Computed values

We ran GGA-PBEsol on CdSbP in I2_12_12_1 and found that its formation energy per atom is 0.01 eV/atom. When ScTiCo4 in F-43m is calculated with r²SCAN, the formation energy per atom is -0.14 eV/atom. We ran vdW-DF-cx on As3SbSe2Te4 in R3m (remark: doubtful: it includes the strain energy of another functional's geometry) and found that its formation energy per atom is -0.05 eV/atom. We ran mBEEF on Mg2Ni3Si Laves phase and found that its formation energy per atom is -0.48 eV/atom. When Ni2MnCu in C2/c is calculated with AM05 (remark: not the ground state; doubtful: it includes the strain energy of another functional's geometry), the formation energy per atom is 0.09 eV/atom. When LaEu3Fe4C4 in I4mm is calculated with r²SCAN, the formation energy per atom is -0.07 eV/atom. We ran r²SCAN on Au3NbSe2Te2 in Cmm2 and found that its formation energy per atom is -0.35 eV/atom. We ran r²SCAN+D3(BJ) on AuBiOSe in P4/nmm and found that its formation energy per atom is -0.60 eV/atom.